Simulation summary

silylated α-cristobalite SiO2(101) (OSiMe3 coverage 2.4 nm⁻², OH coverage 2.4 nm⁻²), band of the symmetric C-H stretch of CH3 bonded to Si (the higher in wavenumber of 2 such; 2 modes per cell) at the reacting site after the step O-H* + HfCl4 → O-HfCl3* + HCl, cell covering 1.6 square nanometres
functional: DFT-PBEsol
remark: such values missed their lab check in r2SCAN+rVV10; one of several forms of this termination; the product may have lower forms
intensity-weighted mean harmonic frequency: 2954 cm-1